{"formula": "monoclinic TiFe2Cl8", "sg": "C2/m", "xc": "r2SCAN+U+rVV10", "b-axis hole mass mh,b [m0]": 8.8, "mh* (∥ c) [m0]": 9.7}
{"formula": "orthorhombic bismuth oxyiodate (BiO(IO3))", "sg": "Pca21", "xc": "r2SCAN+rVV10", "hole eff. mass (a direction) [m0]": 2.4, "mh* (∥ c) [m0]": 3.8, "b-axis hole mass mh,b [m0]": 24}
{"formula": "monoclinic CuBaSi2P3", "sg": "P21/m", "xc": "r2SCAN meta-GGA", "hole effective mass at 28° from the c axis [m0]": 0.40, "b-axis hole mass mh,b [m0]": 0.48, "hole eff. mass (28° from bc-plane normal) [m0]": 2.4}
{"formula": "rhombohedral Cr3AlMn2Se8", "sg": "R-3m", "xc": "r2SCAN meta-GGA", "mh (∥ ab) [m0]": 1.3, "mh* (∥ c) [m0]": 1.0}
{"formula": "K3Ho2YSe6", "sg": "C2/m", "xc": "r2SCAN+rVV10", "hole eff. mass (a direction) [m0]": 0.50, "b-axis hole mass mh,b [m0]": 0.50, "effective hole mass along the ab-plane normal [m0]": 3.0}
{"formula": "NaZrVO5", "sg": "C2/c", "xc": "r2SCAN meta-GGA", "mh* (∥ c) [m0]": 0.33, "b-axis hole mass mh,b [m0]": 20, "mh* normal to the bc plane [m0]": 29}
{"formula": "EuGa2(SeO3)4", "sg": "P2/m", "xc": "r2SCAN meta-GGA", "hole eff. mass (a direction) [m0]": 23, "effective hole mass along the ab-plane normal [m0]": 49}
{"formula": "Rb2KCdBr5", "sg": "I4/mcm", "xc": "r2SCAN+rVV10", "mh (∥ ab) [m0]": 3.9, "mh* (∥ c) [m0]": 7.9}
{"formula": "rhombohedral SnPbTe2", "sg": "R3m", "xc": "r2SCAN+rVV10", "mh (∥ ab) [m0]": 0.36, "mh* (∥ c) [m0]": 0.31, "experiment": "Pb0.50Sn0.50Te (alloy): hole mass = 0.385 m_e (4.5e+20 carriers per cm³, 77 K, electric susceptibility mass, p-type, infrared reflectivity); Pb0.50Sn0.50Te (alloy, NaCl type, Fm-3m): hole mass = 0.385 m_e (4.5e+20 carriers per cm³, 77 K, susceptibility mass, p-type, Drude fit, infrared reflectivity)"}
{"formula": "Y7FeI12", "sg": "R-3", "xc": "r2SCAN+rVV10", "mh (∥ ab) [m0]": 2.3, "mh* (∥ c) [m0]": 1.8}
{"formula": "tetragonal Np2O2Te", "sg": "I4/mmm", "xc": "r2SCAN meta-GGA", "mh (∥ ab) [m0]": 7.7, "mh* (∥ c) [m0]": 7.4}
{"formula": "rhombohedral Cd2TmSbO6", "sg": "R3", "xc": "r2SCAN meta-GGA", "mh (∥ ab) [m0]": 3.1, "mh* (∥ c) [m0]": 4.0}
{"formula": "TlNdP2S7", "sg": "P21/c", "xc": "r2SCAN+rVV10", "b-axis hole mass mh,b [m0]": 1.1, "hole mass 10° off [10−1] [m0]": 1.4, "hole mass 13° off [101] [m0]": 2.4}
{"formula": "monoclinic CeSr3Na2S6", "sg": "C2/m", "xc": "r2SCAN+rVV10", "hole band mass in a direction inclined at 3° to [100] [m0]": 1.9, "b-axis hole mass mh,b [m0]": 3.2, "hole eff. mass (3° from ab-plane normal) [m0]": 4.7}
{"formula": "monoclinic In2MgF4", "sg": "C2/c", "xc": "r2SCAN meta-GGA", "hole mass 30° off [10−1] [m0]": 0.29, "b-axis hole mass mh,b [m0]": 1.7, "hole mass 6° off [101] [m0]": 2.4}
{"formula": "NaCuHg2F8", "sg": "Cmmm", "xc": "r2SCAN meta-GGA", "hole eff. mass (a direction) [m0]": 5.2, "mh* (∥ c) [m0]": 5.5, "b-axis hole mass mh,b [m0]": 10}
{"formula": "AgSeO4", "sg": "P-1", "xc": "r2SCAN meta-GGA", "hole mass 25° off [11−1] [m0]": 2.2, "hole mass 2° off [011] [m0]": 6.5, "hole eff. mass (12° from bc-plane normal) [m0]": 12}
{"formula": "Na3In3SnS8", "sg": "R-3m", "xc": "r2SCAN meta-GGA", "mh (∥ ab) [m0]": 0.65, "mh* (∥ c) [m0]": 12}
{"formula": "rhombohedral TlIBr2", "sg": "R-3m", "xc": "r2SCAN+rVV10", "mh (∥ ab) [m0]": 4.0, "mh* (∥ c) [m0]": 1.5}
{"formula": "monoclinic ThIn2PbTe4", "sg": "P2/m", "xc": "r2SCAN+rVV10", "b-axis hole mass mh,b [m0]": 0.24, "hole eff. mass (3° from ab-plane normal) [m0]": 0.26, "hole band mass in a direction inclined at 3° to [100] [m0]": 0.64}
{"formula": "rhombohedral TiLa2P2N6", "sg": "R-3m", "xc": "r2SCAN meta-GGA", "mh (∥ ab) [m0]": 0.78, "mh* (∥ c) [m0]": 0.44}
{"formula": "monoclinic ZnMg4O5", "sg": "C2/m", "xc": "r2SCAN meta-GGA", "b-axis hole mass mh,b [m0]": 0.94, "hole eff. mass (19° from bc-plane normal) [m0]": 3.0, "hole effective mass at 19° from the c axis [m0]": 3.7}
{"formula": "monoclinic PbBa3O4", "sg": "C2/m", "xc": "r2SCAN meta-GGA", "b-axis hole mass mh,b [m0]": 0.61, "hole band mass in a direction inclined at 6° to [100] [m0]": 0.62, "hole eff. mass (6° from ab-plane normal) [m0]": 0.84}
{"formula": "monoclinic ThSe2O7", "sg": "P21/c", "xc": "r2SCAN meta-GGA", "mh* normal to the bc plane [m0]": 10, "mh* (∥ c) [m0]": 13, "b-axis hole mass mh,b [m0]": 15}
{"formula": "orthorhombic Li2SiSeS2", "sg": "Cmc21", "xc": "r2SCAN meta-GGA", "mh* (∥ c) [m0]": 1.4, "b-axis hole mass mh,b [m0]": 2.9, "hole eff. mass (a direction) [m0]": 2.9}
{"formula": "monoclinic AuLi4NaO4", "sg": "C2/m", "xc": "r2SCAN meta-GGA", "hole mass 9° off [101] [m0]": 1.4, "b-axis hole mass mh,b [m0]": 2.8, "hole mass 9° off [10−1] [m0]": 4.9}
{"formula": "monoclinic CrZnBaF7", "sg": "P21/c", "xc": "r2SCAN+U", "effective hole mass along the ab-plane normal [m0]": 33}
{"formula": "Na2YbMoO4(PO4)", "sg": "Ibca", "xc": "r2SCAN meta-GGA", "hole eff. mass (a direction) [m0]": 22, "b-axis hole mass mh,b [m0]": 38}
{"formula": "monoclinic GaNi3Li2O8", "sg": "C2/m", "xc": "r2SCAN+U", "hole mass 25° off [101] [m0]": 1.1, "b-axis hole mass mh,b [m0]": 2.3, "hole mass 11° off [10−1] [m0]": 5.2}
{"formula": "orthorhombic CuGd2NaS4", "sg": "Cmcm", "xc": "r2SCAN meta-GGA", "hole eff. mass (a direction) [m0]": 0.44, "mh* (∥ c) [m0]": 1.9, "b-axis hole mass mh,b [m0]": 20}
{"formula": "monoclinic C12H12Cu2N8", "sg": "P21/c", "xc": "r2SCAN+rVV10", "hole mass 11° off [10−1] [m0]": 9.6, "b-axis hole mass mh,b [m0]": 15}
{"formula": "NaSi2O4(OH)·H2O", "sg": "Fdd2", "xc": "r2SCAN meta-GGA", "b-axis hole mass mh,b [m0]": 17, "hole eff. mass (a direction) [m0]": 23, "mh* (∥ c) [m0]": 47}